DFT results

Formula & Case & Theory & Remark & Isotropic ¹⁷O hyperfine coupling [MHz] & Principal ¹⁷O hyperfine value (smallest in size) [MHz] & Principal ¹⁷O hyperfine value (middle in size) [MHz] & Principal ¹⁷O hyperfine value (largest in size) [MHz] \\
\hline
amorphous gallium zinc oxide with an atomic Ga:Zn ratio of 1:2 & O atom (neighbours Ga at 1.83 Å (which has 4 O), Zn at 1.90 Å (3 O), Zn at 2.00 Å (5 O); 2.53 Å from the defect) at an O vacancy (charge +1; the missing O was bonded to 2 Ga and 1 Zn; nearest metals Zn at 1.4 Å, Ga at 2.1 Å, Ga at 2.5 Å, Ga at 2.7 Å and Ga at 3.3 Å) & LAK on r2SCAN geometries & not checked against measurements; a learned potential made the glass; this form is never the stable one in HSE06 & -71.0 & -59.6 & -60.1 & -93.1 \\
amorphous indium zinc oxide with an atomic In:Zn ratio of 1:5 & O atom (neighbours Zn at 2.08 Å (which has 4 O), In at 2.08 Å (5 O), In at 2.15 Å (4 O), In at 2.25 Å (5 O); 3.57 Å from the defect) at an O vacancy holding one H (charge 0; as H on metal; the missing O was bonded to 1 In and 3 Zn; nearest metals Zn at 1.9 Å, Zn at 2.2 Å, Zn at 2.2 Å, In at 2.7 Å and Zn at 3.1 Å) & LAK on r2SCAN geometries & not checked against measurements; a learned potential made the glass; it may ionize in a larger cell; this form is never the stable one in HSE06 & -60.2 & -48.8 & -48.9 & -82.8 \\
amorphous In-Ga-Zn oxide (In:Ga:Zn = 5:1:6) & O atom (neighbours Zn at 1.90 Å (which has 3 O), Zn at 2.00 Å (4 O), In at 2.05 Å (4 O); 2.77 Å from the defect) at an O vacancy with one H 2.7 Å away (charge 0; as H on metal; the missing O was bonded to 1 In and 3 Zn; the metals nearest to the vacant site are Zn at 1.9 Å, Zn at 2.0 Å, In at 2.2 Å, Zn at 2.2 Å and Zn at 3.1 Å) & r2SCAN & not checked against measurements; a learned potential made the glass; it may ionize in a larger cell; this form is never the stable one in HSE06 & -57.8 & -53.7 & -54.6 & -65.1 \\
amorphous phase of In-Ga-Zn-O with 2:1:1 cation stoichiometry & O atom (neighbours Ga at 1.88 Å (which has 5 O), In at 2.14 Å (6 O), In at 2.33 Å (6 O), In at 2.44 Å (4 O); 3.51 Å from the defect) at an O vacancy with one H 2.4 Å away (charge 0; as H on metal; the missing O was bonded to 1 In and 2 Ga; the metals nearest to the vacant site are In at 1.8 Å, In at 2.4 Å, Ga at 2.6 Å, Zn at 3.0 Å and Ga at 3.5 Å) & HSE06 on r2SCAN geometries & not checked against measurements; a learned potential made the glass; this form is never the stable one in HSE06 & -34.1 & -27.8 & -28.0 & -46.5 \\
amorphous gallium zinc oxide with an atomic Ga:Zn ratio of 1:1 & O atom (neighbours Ga at 1.90 Å (which has 3 O), Ga at 1.95 Å (4 O), Zn at 1.99 Å (4 O), Zn at 2.15 Å (4 O); 1.58 Å from the defect) at an O vacancy (charge +1; the missing O was bonded to 2 Ga and 1 Zn; nearest metals Ga at 1.6 Å, Ga at 2.0 Å, Zn at 2.4 Å, Zn at 3.1 Å and Zn at 3.2 Å) & LAK on r2SCAN geometries & not checked against measurements; a learned potential made the glass; this form is never the stable one in HSE06 & -49.6 & -39.7 & -40.0 & -69.0 \\
amorphous-phase Ga$_2$O$_3$ & O atom (neighbours Ga at 1.84 Å (which has 3 O), Ga at 1.88 Å (5 O), Ga at 1.98 Å (3 O); 2.39 Å from the defect) at an O vacancy with one H 3.4 Å away (charge 0; as H on metal; the missing O was bonded to 3 Ga; the metals nearest to the vacant site are Ga at 2.2 Å, Ga at 2.4 Å, Ga at 2.6 Å, Ga at 3.1 Å and Ga at 3.3 Å) & LAK on r2SCAN geometries & not checked against measurements; a learned potential made the glass; this form is never the stable one in HSE06 & -89.0 & -79.0 & -79.0 & -109 \\
amorphous phase of In-Ga-Zn-O with 1:1:2 cation stoichiometry & O atom (neighbours Zn at 1.91 Å (which has 3 O), Zn at 1.94 Å (4 O), Zn at 2.01 Å (4 O), Zn at 2.14 Å (4 O); 3.49 Å from the defect) at an O vacancy holding one H (charge 0; as H on metal; the missing O was bonded to 2 In and 2 Zn; nearest metals In at 2.0 Å, Zn at 2.1 Å, In at 2.2 Å, Zn at 2.2 Å and Zn at 3.5 Å) & r2SCAN & not checked against measurements; a learned potential made the glass; this form is never the stable one in HSE06 & -23.5 & -16.2 & -16.4 & -37.7 \\
amorphous phase of In-Ga-Zn-O with 1:2:1 cation stoichiometry & O atom (neighbours Zn at 1.91 Å (which has 4 O), Ga at 1.97 Å (4 O), Zn at 2.11 Å (5 O), In at 2.15 Å (6 O); 3.38 Å from the defect) at an O vacancy holding one H (charge 0; as H on metal; the missing O was bonded to 1 In, 1 Ga and 1 Zn; nearest metals Zn at 1.7 Å, Ga at 2.0 Å, In at 2.6 Å, Ga at 3.1 Å and Ga at 3.3 Å) & r2SCAN & not checked against measurements; a learned potential made the glass; it may ionize in a larger cell; this form is never the stable one in HSE06 & -47.3 & -39.7 & -39.8 & -62.3 \\